{"formula": "Al16Ca5Cr2O48Si2Y7", "sg": "P1, #1", "xc": "r2SCAN+U", "average Bader volume per Ca atom [Å³]": 11.0, "average Bader volume per Y atom [Å³]": 11.8, "average Bader volume per Al atom [Å³]": 3.4, "average Bader volume per Cr atom [Å³]": 6.5, "average Bader volume per Si atom [Å³]": 2.9, "average Bader volume per O atom [Å³]": 13.7}
{"formula": "AlNi", "sg": "C2/m, #12", "xc": "r²SCAN", "average Bader volume per Ni atom [Å³]": 18.5, "average Bader volume per Al atom [Å³]": 6.7}